At the DFT-r2SCAN level, the Lu11Y12ZrO48 (010) surface (space group P1) shows a surface energy σ of 1.22 J/m².
According to DFT-HSE06, PrRbO2 (space group R-3m) (remark: 4f levels left out) has a calculated direct gap Eg^dir of 4.82 eV and a calculated band gap including spin-orbit coupling of 4.73 eV.